* HgGeTe [Imm2]: r2SCAN+rVV10 net magnetic moment 0.00 μB/atom
* CCrGeV [P-3m1]: r2SCAN density 6.55 g/cm³, energy above competing phases 18 meV/atom, cohesive energy 5.21 eV/atom, states at Fermi level 0.46 per eV per atom
* Cd2InLiS4 [Cm]: r2SCAN computed band gap 1.78 eV
* CuHgInTe3 [C2221]: r2SCAN+rVV10 bulk modulus 49 GPa
* InScZr2 [P4/mmm]: PBEsol density 6.61 g/cm³, energy above competing phases 23 meV/atom, states at Fermi level 1.10 per eV per atom
* Al2Te6Zn3 [C2]: r2SCAN+rVV10 bulk modulus 41 GPa
* AsSbSe3 [Pnma], (001) facet: r2SCAN+rVV10 semilocal electron affinity 4.50 eV, semilocal ionisation energy 5.12 eV
* BBaBiS4 [C2/m], (201) facet: r2SCAN+rVV10 surface energy 0.37 J/m2